hybrid DFT (HSE06) run on AgInMgSSe2 in P1, No. 1, P1 order with 56% unlike pairs finished: V/N = 26.4 Å³/atom
DFT (PBEsol) run on La2Pd4GaAl3 in P-4m2 finished: DOS within ~0.2 eV of E_F = 0.695 states/eV per atom
BEEF-vdW run on scheelite-type CaMoO4, -0.8% biaxial strain in the (100) plane finished: electron band mass = 2.64 mₑ
MACE-MPA-0 (machine-learned potential) run on Fe6Co2PtNi in P4mm finished: compression modulus = 196 GPa